Calculated properties

When interstitial Al in Al3Ni (Pnma) (in an open site, not as a dumbbell, lowest such form found) is calculated with r²SCAN + dilute-defect thermodynamics (remark: not checked against measurements), the effective formation energy at 300 °C in the stoichiometric crystal is 2.39 eV, the effective defect formation energy E_f,eff from the local Arrhenius slope of concentration at 300 °C, off-stoichiometric with 0.2 at.% excess Al is 2.02 eV and the effective defect formation energy E_f,eff from the local Arrhenius slope of concentration at 300 °C, off-stoichiometric with 0.2 at.% excess Ni is 2.67 eV. When a free-standing (100) film of 6 cation layers cut from body-centred tetragonal (P42/mnm) ZnO (orientation given in the axes of a 5.5 × 5.5 × 3.3 Å cell, both faces clean) is calculated with r²SCAN+rVV10 (remark: not checked against measurements; the k-mesh can miss a band edge), the bulk-referenced electron affinity (average of the two surfaces) is 4.92 eV. We ran dielectric-dependent r²SCAN hybrid on r²SCAN geometries on interstitial Ni at the 90° Shockley partial in Si (Fd-3m) (Burgers vector 1/6⟨112⟩, line along ⟨110⟩, glide plane (111), core structure: glide set, with the double-period reconstruction, one defect per 15.4 Å of line) (remark: the same calculation in r2SCAN missed its lab check) and found that its defect–dislocation interaction energy at defect charge q = 0, with attraction counted as positive is 0.63 eV. When the gas-phase reaction Ir(iPr-amd)(CO)2 + NH3 → Ir(NH2)(CO)2 + HiPr-amd (iPr-amd: N,N'-diisopropylacetamidinato) is calculated with PBE0-D3(BJ) (remark: not checked against measurements; the saddle lies below the separated products; the barrier from the reactants' complex may be much higher), the enthalpy of activation at 298 K (one step, relative to separated reactants) is 1.0 kJ mol⁻¹ and the entropy of the transition state relative to the separated reactants at 298 K and 1 bar, single step is -178 J/(mol K). When the gas-phase reaction Zn(acac)2(py) → Zn(acac)2 + pyridine (acac: acetylacetonato, py: pyridine) is calculated with r²SCAN-D4//PBE0-D3(BJ) (remark: not checked against measurements), the bond dissociation enthalpy at 298 K is 45.4 kJ mol⁻¹. We ran harmonic transition-state theory on RPBE//rev-vdW-DF2 on the reaction COH* → CO* + H* on Ru(0001) and found that its log10 kf(200 °C) in s⁻¹ is 2.5, its log10 kf(300 °C) in s⁻¹ is 4.3, its log10 kf(400 °C) in s⁻¹ is 5.5 and its log10(k_rev/s⁻¹) at 300 °C, per site at unit coverages is -4.5. When a single W atom on unsupported pristine trigonal-prismatic (1H) monolayer MoS2 at 2% equibiaxial tensile strain is calculated with r²SCAN+rVV10 (remark: this method missed its lab check), the ETS − E_free atom for penetration through the sheet is -2.19 eV and the energy of the penetration transition state referenced to bulk W is 6.17 eV. We ran LAK + defect scattering theory on W replacing Cu (W_Cu) in copper dialuminide (I4/mcm, No. 140) (remark: not checked against measurements) and found that its direction-averaged residual resistivity per atomic percent in the dilute limit is 19.4 μΩ cm per at.%. When SiCl2(ads) on the mixed Mo–Si termination of tetragonal MoSi2(110) is calculated with optB88-vdW//rev-vdW-DF2 (remark: the same calculation in rev-vdW-DF2 missed its lab check), the binding energy to the surface (negative if bound) is -2.34 eV and the formation energy E_f with respect to gaseous HCl, SiH4 and H2 is -2.59 eV. When ruthenium monoaluminide (Pm-3m, No. 221) (under uniaxial tension along [221], all other stress components relaxed) is calculated with r²SCAN (remark: run without spin, though a magnetic state lies lower at the highest stress), the length of the most stretched Ru–Al bond at 12.5% tensile strain is 2.887 Å. We ran r²SCAN molecular dynamics on the recoil ejection of SiH2 from the surface of (100) face of Si0.5Ge0.5, 2×1 reconstructed and covered with one hydrogen per dimer atom, after gaining 1.6 HCl units per square nanometer (kick along the outward normal to the group SiH2 as a whole, which has 1 Si-Si and 1 Si-Ge bonds to the surface and whose Si lies 1.87 Å below the highest atom, 1.22 nm² cell at 0 K, one trajectory after a recoil of 5.673 eV) and found that its force on SiH2 at 182.15 fs (positive back toward the surface) is 0.03 eV/Å. We ran TASK on r²SCAN+rVV10 geometries on 2H-WS2 (P63/mmc) with Ta on 3.12% of the W sites (5.7×10²⁰ cm⁻³) (bulk layered crystal, periodic array of neutral dopants, at the undoped r2SCAN+rVV10 lattice, no spin-orbit coupling) (remark: not checked against measurements) and found that its distance of EF below the VB edge is 0.336 eV and its E_CBM − EF is 1.662 eV. When an O atom (bonded to 1 In, 1 Ga and 2 Zn; 2.70 Å from the defect) at interstitial H (charge -1; as a hydroxyl; nearest metals Ga at 2.7 Å, In at 2.8 Å, In at 2.8 Å, Zn at 2.9 Å and In at 2.9 Å) in InGaZnO4 in the amorphous phase is calculated with HSE06 on r²SCAN geometries (remark: such values missed their lab check; a learned potential made the glass; it may ionize in a larger cell; metals trap two of the electrons, and in HSE06 such forms are almost never as stable as charge +1), the oxygen-17 quadrupolar coupling C_Q is -3.34 MHz. When the gas-phase dissociation AlMe3(SMe2) → AlMe2(SMe2) + CH3 is calculated with r²SCAN-D4//ωB97X-D3(BJ) (remark: not checked against measurements), the bond dissociation energy (BDE) at 0 K is 3.28 eV. We ran B2GP-PLYP-D3(BJ)//ωB97X-D3(BJ) on dissociative attachment (e + ZrH → Zr + H⁻, gas phase) (remark: not checked against measurements; a ground state's spin is unsure; an atom's spin-orbit lowering may be too small) and found that its minimum energy thermochemically required for the reaction at 0 K is 1.88 eV. We ran transition-state theory on optB88-vdW//r²SCAN+rVV10 (no better than guessing on published processes) on the initial uptake of bis(tert-butylimido)bis(dimethylamido)molybdenum after the inhibitor (dimethylamino)trimethylsilane (100 Pa; a layer with a one-molecule gap in each cell wherever it stays) on bare W(110) versus amorphous Si3N4 with 4.3 NH2 and 4.3 NH per nm² (precursor at 10 Pa) (remark: r2SCAN+rVV10 missed its lab check on sticking probabilities; first steps on ideal surfaces, not a film's selectivity; one patch of a glass that a learned potential made; the slab has a lower form; this approach missed its lab check on selectivity; uptake on W(110) may be too high) and found that its lg of the substrate-to-substrate uptake rate ratio, W(110) divided by Si3N4, T = 150 °C is 2.8, its lg of the substrate-to-substrate uptake rate ratio, W(110) divided by Si3N4, T = 250 °C is 4.0 and its lg of the substrate-to-substrate uptake rate ratio, W(110) divided by Si3N4, T = 350 °C is 4.8. When the vacancy–N complex (V_O–N_O) in disilicon dinitride oxide (Cmc21, No. 36) (charge +2, spin 1/2, about Cs symmetry, nucleus: Si with 1 O at 1.62 Å and 3 N at 1.72 to 1.73 Å, 3.22 Å from the atom with the most spin, mean of 2 alike) is calculated with HSE06, the N↑ − N↓ in the atom's Voronoi cell is 0.000 electrons. We ran r²SCAN + T-matrix and Boltzmann transport on Ti on Al's site in wurtzite AlN (P63mc) (charge +1, no free-carrier scattering, 1e20 defects/cm³) (remark: this method missed its lab check on dopants that give free carriers; the defect's scattering is probably a little low) and found that its lattice thermal conductivity perpendicular to the c axis at 300 K is 234 W/m·K and its κL ∥ c at 300 K is 214 W/m·K. We ran r²SCAN on r²SCAN+rVV10 geometries on an N atom (bonded to 2 C and Zr) of intact adsorbed Zr(NMe2)4 on bare Rh(111) surface (areal coverage of 1.01 per square nanometer) and found that its Bader effective charge of nitrogen in the ground state is -1.28 e. When the gas-phase reaction GeH4 + HCl → GeH3Cl + H2 is calculated with PBE0-D3(BJ)//ωB97X-D3(BJ), the heat of reaction ΔH at 298 K is -52.8 kJ mol⁻¹. When MoCl5 adsorbed on a full inhibitor layer of 1,3-diisopropylimidazol-2-ylidene (bound by IiPr + H* → C9H17N2*; 0.7 per nm²) on amorphous SiO2 with 4.1 OH per nm² (1.45 nm² cell) is calculated with r²SCAN+rVV10 (remark: one patch of a glass that a learned potential made; the slab has a lower form), the shortest adsorbate–surface Cl–H distance (Cl of the adsorbate, H of the surface) is 2.10 Å, the shortest adsorbate–surface Mo–O distance (Mo of the adsorbate, O of the surface) is 1.87 Å, the height of the precursor's Mo relative to the undisturbed layer's topmost non-H atom is -0.4 Å and the net Bader charge on the adsorbed molecule is -0.34 e. We ran RPBE ΔSCF on r²SCAN+rVV10 geometries on a surface Co atom (bonded to 9 Co; level with the surface's top heavy atom; one of 16 alike) of bare Co(0001) (remark: its calibration, in a metal, may not carry over; about the mean of a spin-split line) and found that its Co 2p3/2 BE (vs. EF, one-point calibration to experiment) is 778.14 eV. We ran HSE06 on r²SCAN geometries on an O atom (bonded to 1 In and 3 Zn at 1.91 to 2.14 Å) in amorphous In-Ga-Zn oxide (In:Ga:Zn = 1:1:4) (defect-free, quenched sample 4) (remark: such values missed their lab check; a learned potential made the glass) and found that its oxygen-17 quadrupolar coupling C_Q is -3.73 MHz. We ran r²SCAN on a tungsten divacancy (V_W–V_W) in tungstenite (tungsten(IV) sulfide) (P63/mmc, No. 194) (2H polytype, at the measured lattice, charge 0, atom: W with 7 S at 2.39 to 2.83 Å, 2.8 Å from the defect) and found that its ground-state partial charge on tungsten from Bader analysis is 1.45 e and its shift in the QTAIM atomic charge of W from its value in the defect-free crystal is 0.09 e. We ran ωB97M-V//ωB97X-D3(BJ) on the gas-phase dissociative ionization e⁻ + AlCl2(NMe3) → AlCl(NMe3) + Cl⁺ + 2 e⁻ (remark: not checked against measurements) and found that its minimum energy thermochemically required for the reaction at 0 K is 16.60 eV. We ran r²SCAN+rVV10 on SiH3(NMe2) adsorbed on bare CoSi2(111), ending in a Si-Co-Si trilayer (coverage 0.91 per nm², reacted: split into SiC2H8N (on Co and Si) and H (on Co and Si), 1 Si-H bond opened) (remark: not checked against measurements; other products may be lower) and found that its reactive adsorption energy from the gas (negative if exothermic) is -2.77 eV. When the second transition state in the aqueous cleavage of the Si-O bond of Si(CH3)2F-OSiH3 (a cluster model of a low-k organosilicate) by water (3 further explicit waters, in pure water, associative path; at this point: Si-O breaks and H transfer) is calculated with B3LYP-D4/C-PCM, the Si-O bond distance (bond to the leaving group) is 1.954 Å and the modulus of the imaginary frequency ωi is 294 1/cm. When the gas-phase dissociative ionization e⁻ + Ir(thd)(CO)2 → Ir(thd)(CO) + CO⁺ + 2 e⁻ (thd: 2,2,6,6-tetramethyl-3,5-heptanedionato) is calculated with B2GP-PLYP-D3(BJ)//ωB97X-D3(BJ) (remark: not checked against measurements), the minimum energy thermochemically required for the reaction at 0 K is 17.20 eV. When a monolayer of GeSe isostructural with SnS (at -4% biaxial strain, in a form with the cell's two metals shifted opposite ways, on the polar form's lattice) is calculated with r²SCAN (remark: not checked against measurements; the gap closes away from the polar form, so it's sensitive to the k-mesh), the total energy with respect to the polar structure is 236.95 meV per 4-atom cell. We ran optB88-vdW//r²SCAN+rVV10 on the reaction HfCp2Cl2 → Hf(C5H5)2Cl* + Cl* (HfCp2Cl2 = dichlorobis(cyclopentadienyl)hafnium) on clean TiN(100) (A = 1.16 nm² per cell) (remark: not checked against measurements) and found that its energy of the adsorbed products relative to the separated reactants is -0.96 eV. We ran scalar-relativistic LDA on a free pair of neutral phosphorus and iodine atoms (lowest-energy state found, zero impact parameter, as a function of c.m. collision energy) (remark: not checked against measurements) and found that its minimum approach distance at an energy of 1 eV is 1.825 Å, its minimum approach distance at an energy of 3 eV is 1.753 Å, its minimum approach distance at an energy of 10 eV is 1.602 Å, its minimum approach distance at an energy of 30 eV is 1.388 Å, its minimum approach distance at an energy of 100 eV is 1.090 Å and its minimum approach distance at an energy of 300 eV is 0.817 Å. When an O atom (bonded to 2 In and 2 Zn; 3.23 Å from the defect) at an O vacancy (charge 0; the missing O was bonded to 2 In and 2 Zn; nearest metals Zn at 1.6 Å, Zn at 1.7 Å, In at 1.9 Å, In at 2.6 Å and Ga at 3.4 Å) in a-InGaZnO (In:Ga:Zn = 2:1:2) is calculated with r²SCAN (remark: not checked against measurements; a learned potential made the glass; with the core hole its sign may differ), the initial-state oxygen 1s core-electron binding energy minus its mean value in the film without defects is -0.02 eV and the O 1s binding energy shift in the initial-state approximation, relative to the same atom without the defect is 0.02 eV.